First-principles data

When wurtzite GaN alloyed with Sc at 8.33% of the cation sites ((0001) epitaxial film, -2% biaxial strain, alloy modeled by one Ga44Sc4N48 SQS) is calculated with PBEsol (remark: not checked against measurements), the clamped static relative permittivity perpendicular to the c axis is 9.95 and the static relative permittivity εr along c at constant strain is 11.32.

When wurtzite Al0.75Sc0.25N with Hf on 12.5% of the cation sites and compensating vacancies on 4.17% of the cation sites (stress-free, one quasi-random Al28Sc12Hf6N48 cell) is calculated with HSE06, the clamped static relative permittivity perpendicular to the c axis is 9.71 and the static relative permittivity εr along c at constant strain is 17.03.

When wurtzite AlN alloyed with Sc at 41.7% of the cation sites ((0001) epitaxial film, -1% biaxial strain, alloy modeled by one Al28Sc20N48 SQS) is calculated with LDA (remark: not checked against measurements), the clamped static relative permittivity perpendicular to the c axis is 10.08 and the static relative permittivity εr along c at constant strain is 14.27.

We ran r2SCAN+rVV10 on Mg-Ti co-doped wurtzite AlN with 16.7% Mg and 16.7% Ti on the cation sites ((0001) epitaxial film, 0% biaxial strain, alloy modeled by one Al32Mg8Ti8N48 SQS) (remark: not checked against measurements) and found that its clamped static relative permittivity perpendicular to the c axis is 9.32 and its static relative permittivity εr along c at constant strain is 11.67.

When wurtzite ZnO with Mg on 16.7% of the cation sites (stress-free, one quasi-random Zn40Mg8O48 cell) is calculated with LDA (remark: not checked against measurements), the clamped static relative permittivity perpendicular to the c axis is 8.33 and the static relative permittivity εr along c at constant strain is 9.17.

We ran r2SCAN+rVV10 on wurtzite AlN alloyed with Sb at 8.33% of the cation sites (unstressed, disorder represented by a single Al44Sb4N48 quasirandom cell) and found that its clamped static relative permittivity perpendicular to the c axis is 10.03 and its static relative permittivity εr along c at constant strain is 12.22.

When Ca-Si co-doped wurtzite Al0.75Sc0.25N with 4.17% Ca and 4.17% Si on the cation sites (unstressed, disorder represented by a single Al32Sc12Si2Ca2N48 quasirandom cell) is calculated with r²SCAN, the clamped static relative permittivity perpendicular to the c axis is 9.39 and the static relative permittivity εr along c at constant strain is 12.44.

When wurtzite ZnO with Sc on 4.17% of the cation sites and compensating vacancies on 2.08% of the cation sites (stress-free, one quasi-random Zn45Sc2O48 cell) is calculated with r²SCAN (remark: not checked against measurements), the clamped static relative permittivity perpendicular to the c axis is 8.80 and the static relative permittivity εr along c at constant strain is 11.01.

We ran r²SCAN on wurtzite ZnO alloyed with Cd at 25% of the cation sites ((0001) epitaxial film, +3% biaxial strain, alloy modeled by one Zn36Cd12O48 SQS) (remark: not checked against measurements) and found that its clamped static relative permittivity perpendicular to the c axis is 10.32 and its static relative permittivity εr along c at constant strain is 11.75.

We ran PBEsol on B-Gd co-doped wurtzite AlN with 16.7% B and 16.7% Gd on the cation sites (unstressed, disorder represented by a single Al32B8Gd8N48 quasirandom cell) and found that its clamped static relative permittivity perpendicular to the c axis is 11.73 and its static relative permittivity εr along c at constant strain is 14.36.

When GaN in the wurtzite structure with 2.08% of its cations and 2.08% of its nitrogen atoms removed to form compensating vacancies (unstrained Ga47N47 supercell) is calculated with PBEsol (remark: the gap is narrow, which makes responses unsure), the clamped static relative permittivity perpendicular to the c axis is 10.56 and the static relative permittivity εr along c at constant strain is 11.73.

We ran r²SCAN on wurtzite GaN alloyed with In at 8.33% of the cation sites (unstressed, disorder represented by a single Ga44In4N48 quasirandom cell) (remark: not checked against measurements) and found that its clamped static relative permittivity perpendicular to the c axis is 9.89 and its static relative permittivity εr along c at constant strain is 10.97.

When wurtzite Al0.75Sc0.25N with Zn on 2.08% of the cation sites and Si on 2.08% of the cation sites (stress-free, one quasi-random Al34Sc12SiZnN48 cell) is calculated with r2SCAN+rVV10, the clamped static relative permittivity perpendicular to the c axis is 9.14 and the static relative permittivity εr along c at constant strain is 11.96.

When wurtzite GaN with Mg on 6.25% of the cation sites and compensating vacancies on 2.08% of the N sites (stress-free, one quasi-random Ga45Mg3N47 cell) is calculated with LDA (remark: not checked against measurements), the clamped static relative permittivity perpendicular to the c axis is 9.90 and the static relative permittivity εr along c at constant strain is 11.06.

We ran r²SCAN on wurtzite Zn0.67Mg0.33O with Be on 16.7% of the cation sites (stress-free, one quasi-random Zn24Mg16Be8O48 cell) (remark: not checked against measurements) and found that its clamped static relative permittivity perpendicular to the c axis is 7.58 and its static relative permittivity εr along c at constant strain is 8.67.

When wurtzite AlN with Be on 25% of the cation sites and Ge on 25% of the cation sites (stress-free, one quasi-random Al24Be12Ge12N48 cell) is calculated with PBEsol, the clamped static relative permittivity perpendicular to the c axis is 9.63 and the static relative permittivity εr along c at constant strain is 10.91.